Q: What does RPBE give for ordered B-for-Al substitution (1 per 8 Al sites) in aluminum nitride [P6₃mc] (wurtzite, charge-neutral Al₇BN₈ supercell, space group P3m1, uniaxial tension along [0001], other stress components relaxed) (remark: not checked against measurements; earlier instabilities weren't tested)?
A: The solute-induced relative change in the host's ideal strength in tension is -30.7 %.